Within DFT-r2SCAN, the (010) surface of In2AlAs2Sb in Cm (6.5 Å film) is found to have an electron affinity (EA) of 4.53 eV.

Within DFT (LDA), a free-standing 2D crystal of Zr3S5Te in P31m (1L nanosheet) is found to have an electron affinity (EA) of 5.36 eV.

The (001) surface plane of Au2BaSiSe4 in I222 (8.2 Å thick film) was studied in DFT-r2SCAN, where its electron affinity (EA) equals 3.52 eV.

Within DFT-PBEsol, the (110) surface plane of BiSrO2Br in P21/m (10.8 Å thick film) is found to have an electron affinity (EA) of 2.78 eV.

Within DFT-HSE06, the (11-20) surface plane of KHBr2 in P63/mmc (5.1 Å thick film) is found to have an electron affinity (EA) of 1.83 eV.

A neutral chlorine-on-cobalt antisite (ClCo) in a sheet of CoCl3 (supercell size: 32 atoms) was studied in DFT-r2SCAN, where its electron affinity (EA) equals 6.47 eV.

Within HISS, the (11-20) surface plane of In4NP3 in P3m1 (6.0 Å thick film) is found to have an electron affinity (EA) of 4.05 eV.

The (001) surface plane of SC16 GaAs in Pa-3 (10.4 Å thick film) was studied in DFT (LDA), where its electron affinity (EA) equals 4.46 eV. As measured, GaAs (cubic, F-43m) has an electron affinity of 4.07 eV.

Within HSEsol, the (110) surface of CuBi3O6 in P2/m (12.6 Å film) is found to have an electron affinity (EA) of 4.60 eV.

Within DFT-PBEsol, the (110) surface of Al2Se3 in Imm2 (18.1 Å film) is found to have an electron affinity (EA) of 4.33 eV.

A free-standing 2D crystal of CdI2-type HfSe2 (2 ML) was studied in PBE0@PBE, where its electron affinity (EA) equals 4.32 eV.

Within DFT-r2SCAN, the (100) surface plane of Bi2O2S in Pnnm (5.7 Å thick film) is found to have an electron affinity (EA) of 3.91 eV.